According to harmonic phonons in HSE06 (as a correction to r2SCAN's), gamma-TeO2 (space group P212121) has an average phonon frequency (HSE06) of 339 cm-1, a HSE06 zero-point energy of 63.0 meV/atom, a phonon ω_min over cell-doubling q (HSE06, < 0 if imaginary) of 37 cm-1, a maximum phonon frequency (HSE06) of 846 cm-1, a HSE06-calculated mean force constant of the oxygen sublattice of 216 N/m and an O-projected mean phonon frequency ⟨ω⟩ from HSE06 of 418 cm-1. According to harmonic phonons in HSE06 (as a correction to r2SCAN's), Nb2CaO4 (space group #57) has an average phonon frequency (HSE06) of 389 cm-1, a HSE06 zero-point energy of 72.4 meV/atom, a phonon ω_min over cell-doubling q (HSE06, < 0 if imaginary) of 32 cm-1, a maximum phonon frequency (HSE06) of 732 cm-1, a 1D u_rms (O, 0 K, HSE06) of 0.0496 angstrom and a HSE06-calculated mean force constant of the oxygen sublattice of 224 N/m. At the harmonic phonons in HSE06 (as a correction to r2SCAN's, with PBEsol's Born charges) level, Hf2Gd2O7 (space group #227) shows an average phonon frequency (HSE06) of 316 cm-1, a HSE06 zero-point energy of 58.7 meV/atom, a phonon ω_min over cell-doubling q (HSE06, < 0 if imaginary) of 26 cm-1 and a highest phonon frequency calculated with HSE06 of 799 cm-1. According to harmonic phonons in HSE06 (as a correction to r2SCAN's, with PBEsol+U's Born charges), IrSr3O6 (space group #14) has an average phonon frequency (HSE06) of 299 cm-1, a HSE06 zero-point energy of 55.7 meV/atom, a phonon ω_min over cell-doubling q (HSE06, < 0 if imaginary) of 24 cm-1, a maximum phonon frequency (HSE06) of 756 cm-1, a 1D u_rms (Sr, 0 K, HSE06) of 0.0418 angstrom and a HSE06-calculated mean force constant of the strontium sublattice of 115 N/m.